Calculated properties

WC run on MgScIrPt (F-43m) finished: mean carrier speed at the Fermi energy = 4.512 10⁵ m/s
PBEsol run on trigonal ScLaCN2O2 (P3m1) (remark: doubtful) finished: conduction-band effective mass = 1.60 m₀
r2SCAN run on tetragonal AlAg2Y3 (P4/mmm) finished: calculated band gap = 0.00 eV
LDA run on Pd4Se7S (P3m1) finished: average DOS within approximately ±0.4 eV of the Fermi level = 0.400 states/eV per atom
GAM run on ZnSnSb2 (I-42d), +1.5% biaxial strain in the (110) plane, other dimensions held (remark: without LO-TO splitting) finished: highest phonon wavenumber at q = 0 (without LO–TO splitting) = 162 cm^-1
r2SCAN run on TaMo5 (P2/m), +1% uniaxial strain along [100] finished: longest Ta bond length in the first coordination shell = 2.775 angstrom, mean transverse strain ε_trans = -0.316 %
rev-vdW-DF2 run on hexagonal Ga2ZnAgTi2 (P-6m2), at 12 GPa finished: average DOS within approximately ±0.2 eV of the Fermi level = 0.634 states/eV per atom
LDA run on tetragonal AlPt2MgSc (I-4m2) finished: E_form = -0.85 eV atom⁻¹
PBEsol run on tetragonal Ni2BaGe2O7 (I4/mmm) (remark: not the ground state) finished: single-crystal elastic constant C13 = 117.6 GPa, single-crystal elastic constant C33 = 315.8 GPa, single-crystal elastic constant C44 = 84.39 GPa, highest spin magnetic moment among all atomic sites = 1.476 Bohr magnetons, Poisson's ratio (Voigt–Reuss–Hill average) = 0.280, longitudinal wave speed cL in a polycrystal = 6.651 km/s
PET-OMAD-S (machine-learned potential) run on tetragonal RuLaSi (P4/nmm) finished: max. Γ phonon freq. (computed cell) = 342.8 cm^-1
HSE06 run on orthorhombic SnPdAg (Amm2) finished: calculated band gap = 0.00 eV
WC run on tetragonal InLa2Si (P4/mmm), cell parameters taken from La2InGa (remark: doubtful) finished: mean carrier speed at the Fermi energy = 2.584 10⁵ m/s